L10 PdCd was studied in LAK (remark: not checked against measurements), where its total Fermi surface area, summed over both spins equals 26.2 Å⁻², its mean Fermi velocity vF equals 12.5 ×10⁵ m/s and its density of states at the Fermi level equals 0.236 states/(eV atom). Within r2SCAN+rVV10, polar orthorhombic (Pca21) ZrO2 with Mg on 3.12% of the cation sites and compensating vacancies on 1.56% of the O sites ((111) film at -2% biaxial strain, one quasi-random Zr31MgO63 cell) is found to have an average Born effective charge of Mg of 2.27 e, an average Born effective charge of Zr of 5.34 e and an average Born effective charge of O of -2.66 e. A Zn atom (neighbours O at 1.95, 1.98, 2.02 and 2.10 Å; nearest metal Ga at 2.97 Å; 3.84 Å from the defect) at interstitial H (charge +1; as a hydroxyl; nearest metals Ga at 2.4 Å, In at 2.5 Å, Ga at 2.5 Å, Zn at 2.6 Å and Ga at 2.9 Å) in amorphous oxide with a metal composition of In:Ga:Zn = 2:2:1 was studied in DFT (r2SCAN) (remark: not checked against measurements; a learned potential made the glass; without the cell's charged background, about 0.2 eV higher per unit of positive charge; with the core hole its sign may differ), where its initial-state Zn 1s core-level shift (CLS) from the mean Zn binding energy in the defect-free film equals 0.65 eV and its Zn 1s BE shift (initial state only, same atom, defective minus pristine) equals 0.72 eV. Within hybrid DFT (HSE06), zinc at the lanthanum position in A-La₂O₃ (μ_tot(q = -1) = 0 μB, μ_tot(q = -2) = 1 μB) (remark: one charge is never the lowest (negative U); the host also self-traps holes; such energies were too low in their lab check) is found to have a vertical emission energy for radiative capture of a hole by the defect in charge state -2 of 3.28 eV. The reaction O-H* + MoO2Cl2 → O-MoO2Cl* + HCl at a full inhibitor layer of aniline (bound by aniline + OH* → C6H6N* + H2O; 2.7 per nm²), less one molecule per cell, on amorphous MoO₃ with an OH density of 4.1 nm⁻², as a model of native Mo oxide (10 Pa gas pressure, 1.46 nm² cell) was studied in transition-state theory on r2SCAN+rVV10 (remark: not checked against measurements; a structure isn't fully relaxed; one patch of a glass that a learned potential made; with estimated vibrations), where its Arrhenius activation energy of the gaseous product's desorption step, 400 °C equals 0.40 eV, its lg(A/s⁻¹), desorption of the gaseous product, T = 400 °C equals 16.0 and its log10 k_des (k_des in s⁻¹) for the gaseous product at 400 °C equals 13.0. Within PBEsol at r2SCAN's lattice, Si on C's site next to interstitial H in C (Fd-3m) (charge +1, C1 symmetry, local vibrational mode: the highest of 2, an asymmetric C-H-C stretch) (remark: rough, as the stretch pulls hard on its neighbours) is found to have a harmonic mode frequency ω (96-site supercell, Brillouin zone sampled at one point) of 2838 cm⁻¹. An H atom (neighbours Zn at 1.73 Å (which has 4 O), Zn at 1.76 Å (4 O); nearest O at 2.44 and 2.47 Å) at interstitial H (charge 0; as H on metal; nearest metals Zn at 1.7 Å, Zn at 1.8 Å, Zn at 2.9 Å, Zn at 3.2 Å and Zn at 3.2 Å) in amorphous indium-zinc oxide (1:5 In:Zn) was studied in HSE06 on r2SCAN geometries (remark: a learned potential made the glass; this form is never the stable one in HSE06), where its isotropic hyperfine coupling a_iso(¹H) equals 718 MHz, its smallest-magnitude eigenvalue of the ¹H hyperfine matrix equals 717 MHz, its principal value of A(¹H) with the second-largest magnitude equals 718 MHz and its A_max(¹H) (hyperfine principal value of largest magnitude) equals 719 MHz. A surface O atom (bonded to 2 Zr; accepting an H bond from O; 0.3 Å below the surface's top heavy atom; one of 4 alike) of hydroxyl-covered monoclinic ZrO₂(001) with a bridging OH density of 7.5 × 10¹⁴ cm⁻² was studied in r2SCAN ΔSCF on r2SCAN+rVV10 geometries (remark: its lab check passed, but had no case like this), where its oxygen 1s ionisation energy referred to the vacuum level and calibrated against one measured line equals 534.55 eV, its O 1s binding energy shift relative to the substrate peak equals -0.47 eV, its O 1s core-level shift excluding final-state screening, relative to the same line of the substrate equals -0.59 eV and its final-state relaxation term in BE(O 1s) − BE(substrate O 1s) equals 0.12 eV. Ge-Si bond oxidation in SiGe (modeled as a Ge(SiH₃)₂(OH)-SiH₃ cluster) by peracetic acid (PAA) in aqueous solution (stepwise oxidation mechanism, 3 additional explicit waters, etchant concentration 1 mol/L) was studied in PBE0-D3(BJ)/SMD//B3LYP-D4 (remark: this method missed its lab check; the change with temperature is unreliable; the vibrations don't confirm a saddle; ωB97M-V's barriers for Ge and SiGe are far above those from measured etch rates), where its log10 of the pseudo-first-order Eyring rate constant per bond in s⁻¹ at 80 °C and 1 mol/L etchant equals 0.9. ZnO in the P63mc structure containing 8.8×10²⁰ niobium impurities per cubic centimeter on 2.08% of the zinc lattice positions (periodic array of neutral dopants, at the undoped r2SCAN lattice, site symmetry m, no spin-orbit coupling) was studied in TASK on r2SCAN geometries (remark: not checked against measurements; another form is close in energy, and other methods may prefer it; dopant states pin the Fermi level, so the carrier count is an estimate), where its mean energy of the minority-spin Nb d level in the conduction band (above the valence band edge) equals 5.11 eV, its bottom of the minority-spin Nb d level in the conduction band (above the valence band edge) equals 4.94 eV, its top of the minority-spin Nb d level in the conduction band (above the valence band edge) equals 5.41 eV, its minority-spin Nb d-level occupancy in the CB equals 0.0 % and its share on Nb of the minority-spin Nb d level in the conduction band equals 66 %. The ligand transfer F* + BCl3 → Cl* + BFCl2, which hands Cl to a top Al atom (originally bonded to 6 F) on sixfold-coordinated site on the α-AlF₃ (011̄2) surface (surface area of 1.92 nm² per cell) was studied in transition-state theory on r2SCAN+rVV10 (remark: this method missed its lab check on barriers; a lower path may exist; a more strongly bound state lies off this path), where its log10 of the unimolecular rate constant in s⁻¹ at 150 °C, adsorbed state to transition state equals 2.7, its log10 of the unimolecular rate constant in s⁻¹ at 250 °C, adsorbed state to transition state equals 4.6 and its log10 of the unimolecular rate constant in s⁻¹ at 350 °C, adsorbed state to transition state equals 5.9. Within r2SCAN+rVV10, a free-standing (001) film of 12 cation layers cut from monoclinic (P21/c) Hf0.5Zr0.5O2 (Hf and Zr in alternate planes, bare) (remark: not checked against measurements) is found to have a surface energy γ (mean of both faces) of 1.93 J/m2, a relative energy with the bulk monoclinic (P21/c) phase set to zero of 267.8 meV per cation, an energy of the parent bulk crystal relative to the bulk monoclinic (P21/c) phase of 0.4 meV per cation and a size of the vacuum-level shift from one face to the other of 0.29 eV. Within binary-encounter-Bethe (BEB) theory on Hartree-Fock orbitals with an ωB97M-V threshold, gaseous SiCl3(OSiH3) (name: trichloro(siloxy)silane) (remark: not checked against measurements) is found to have a maximum total electron ionization cross section σ_max of 16.0 Å² and an E(σ_max) for electron-impact ionization of 74 eV. Within HSE06 on r2SCAN+rVV10 geometries, polar orthorhombic Hf₀.₅Zr₀.₅O₂ (space group Pca2_1) with 12.5% of the cations replaced by Nb and 6.25% of the anions replaced by N (zero external stress, single Hf₁₄Zr₁₄Nb₄O₆₀N₄ SQS cell, lowest-lying free (unconstrained) switching path found, 32-f.u. cell) is found to have a calculated bandgap (at the transition state) of 3.91 eV. A Ga atom (bonded to 5 O; 3.74 Å from the defect) at an O vacancy (charge 0; the missing O was bonded to 2 In and 1 Ga; nearest metals Ga at 1.2 Å, In at 1.8 Å, In at 2.6 Å, Ga at 3.3 Å and Zn at 3.6 Å) in amorphous InGaZnO4 of low density (5.53 g/cm³) was studied in DFT (r2SCAN) (remark: not checked against measurements; a learned potential made the glass; with the core hole its sign may differ), where its initial-state Ga 1s core-level shift (CLS) from the mean Ga binding energy in the defect-free film equals -0.72 eV and its Ga 1s BE shift (initial state only, same atom, defective minus pristine) equals -0.15 eV. CH₃C(C)(CH₃)NH₂ on Mo(110) was studied in optB88-vdW//rev-vdW-DF2 (remark: the same calculation in rev-vdW-DF2 missed its lab check), where its formation energy relative to CH₄(g), NH₃(g) and H₂(g) equals 1.66 eV.